r²SCAN run on barium gold tin arsenide (Ba2Au3Sn4As) (P-4m2, no. 115) finished: compression modulus = 62 GPa
HSE run on SrSiOSe2 (P212121) finished: compression modulus = 23 GPa
PET-OMat-S (machine-learned potential) run on Er-Au-Ag compound ErAuAg4 (F-43m, no. 216) (remark: not the ground state) finished: compression modulus = 83 GPa
EAM (force field) run on Fe-Pt-Au-Cu compound FePtAuCu (I-4m2, no. 119) finished: compression modulus = 178 GPa